Calculated properties

We ran r2SCAN+rVV10 on MnScSi (space group P6̄2m, no. 189) and found that its current polarization (j_↑ − j_↓)/(j_↑ + j_↓) is 0.00 %, its Fermi velocity (RMS average) is 1.47 10⁵ m/s, its minimum plasma frequency over all directions is 0.76 eV, its ρ × λ is 42.8 10⁻¹⁶ Ω m², its ρλ figure of merit along the optimum axis is 19.3 10⁻¹⁶ Ω m² and its ρ0λ along the worst transport axis is 108.6 10⁻¹⁶ Ω m².